When Bi adatom on a free-standing h-BN monolayer with a 21.8° 5-7 grain boundary with N-N bonds (initial adsorption site, atom arriving from below) is calculated with r²SCAN+rVV10 (remark: this method missed its lab check), the h above the central plane of the sheet is -2.29 angstrom. We ran r²SCAN+rVV10 on single Al atom on freestanding monolayer 1H-MoSe2 with one Mo and three adjacent Se atoms removed from the upper face (at the first-order saddle point of the penetration path) and found that its h above the central plane of the sheet is -1.07 angstrom, its net atomic charge of Al from Bader analysis is 1.66 e, its local magnetic moment on the Al atom from Hirshfeld partitioning is 0.05 Bohr magnetons, its total magnetization is 1 Bohr magnetons, its shortest Al-Se distance is 2.40 angstrom and its shortest Al-Mo distance is 2.68 angstrom. We ran r²SCAN+rVV10 on individual Li atom on a free-standing 1H-WSe2 membrane with a single-atom W vacancy (at the first-order saddle point of the penetration path) and found that its h above the central plane of the sheet is 2.18 angstrom, its net atomic charge of Li from Bader analysis is 0.87 e, its local magnetic moment on the Li atom from Hirshfeld partitioning is 0.00 Bohr magnetons, its total magnetization is 1 Bohr magnetons, its shortest Li-Se distance is 2.30 angstrom and its energy penalty for distorting the sheet is 0.52 eV. We ran r²SCAN+rVV10 on single Ni atom on freestanding 1T-SnS2 monolayer with one S vacancy in the top S layer (at the site with the largest binding energy) and found that its h above the central plane of the sheet is -0.69 angstrom, its net atomic charge of Ni from Bader analysis is 0.12 e, its local magnetic moment on the Ni atom from Hirshfeld partitioning is 0.00 Bohr magnetons, its total magnetization is 0 Bohr magnetons, its shortest Ni-S distance is 2.33 angstrom and its shortest Ni-Sn distance is 2.41 angstrom.